Calculated properties

| Crystal | Symmetry | Case | Functional | Result |
|---|---|---|---|---|
| Ga6Se5S | - | As at the Se position (AsSe) (site 5 of 5) in a sheet, 1 out of 15 | r2SCAN | length of lattice vector a 3.759 angstrom; lattice parameter b 19.52 angstrom; geometric thickness (center to center of the outermost atoms) 4.793 angstrom; average distance from the dopant site to its 3 nearest neighbors 2.396 angstrom; ΔA_atom/A_atom 0.886 % |
| GeSi2N4 | Pm | Ga at the Ge position (GaGe) (site 2 of 2), 1 out of 4 | PBE | length of lattice vector a 7.826 angstrom; lattice parameter b 2.990 angstrom; unit-cell edge length c 7.834 angstrom; average distance from the dopant site to its 4 nearest neighbors 1.873 angstrom; atomic volume change ΔΩ/Ω0 0.909 % |